With HISS, we obtain for an H interstitial in amorphous In-Ga-Sn-Zn-O with atomic ratio In:Ga:Sn:Zn = 2:1:1:2 (site-averaged value) (remark: a learned potential made the glass; not checked against measurements; in r2SCAN it would probably ionise first at some sites) a minimum single-hop migration barrier of H among metal sites, q = -1 of 1.08 eV.
Calculations on a C atom (in C5H9N2, which has no bond to the surface; bonded to 3 H and N; one of 2 alike) of reacted 1,3-dimethylimidazol-2-ylidene (turned into C5H9N2 (with H from the slab, with no bond to the surface)) on hydroxylated anatase TiO2(001) surface (4.7 terminal OH/nm²) (adsorbed at an areal density of 0.78/nm²) with HSE06 ΔSCF on r2SCAN+rVV10 geometries (remark: not checked against measurements; the real surface's full reconstruction is left out; other products may be lower) yield a core-level C 1s binding-energy shift (relative to C bonded to 3 H and N in gaseous IMe) of 0.76 eV.
With r2SCAN+rVV10, we obtain for Sc,P-codoped polar orthorhombic HfO2 (Pca2₁) with 6.25% Sc and 6.25% P on the cation sites (zero pressure, single Hf28Sc2P2O64 SQS realization, uniform (no nucleation or domain walls) switching via Pbcm with through-plane O displacement past the cations) a volume per cation site (TS) of 32.35 Å3 and a computed bandgap energy (at the transition state) of 4.17 eV.
With PBEsol ΔSCF on HSE06 geometries, we obtain for a Ga atom (bonded to 1 O at 1.89 Å and 3 N at 1.93 to 1.95 Å; bonded to the added O; 0.9 Å into the GaN from the interface at the Ga face (0001) of GaN) at a Ga dangling bond (backed by three N) with added OH (charge 0; 0.2 Å into the amorphous Al2SiO5 from the interface at the Ga face (0001) of GaN) in a stack of Al2SiO5 on GaN(0001) (remark: atoms' shifts narrowly missed their lab check; one small model of the interface) an E_B(Ga 2p, with defect) − E_B(Ga 2p, same atom without defect) of 0.63 eV, an initial-state component of the Ga 2p CLS vs. the same atom in the defect-free cell of 0.35 eV and a Ga 2p chemical shift due to final-state effects, relative to the same atom in the defect-free system of 0.28 eV.